amorphous InGaZnO<sub>4</sub> quenched at 3 K/ps, Ga atom (bonded to 4 O; 3.34 Å from the defect) at an O vacancy (charge +2; the missing O was bonded to 2 In, 1 Ga and 1 Zn; nearest metals In at 2.0 Å, Zn at 2.1 Å, Ga at 2.3 Å, In at 2.8 Å and In at 2.8 Å) | LAK on r2SCAN geometries (remark: such values missed their lab check; a learned potential made the glass; includes a lasting rearrangement of the glass) | quadrupole coupling C_Q of ⁷¹Ga: 24.3 MHz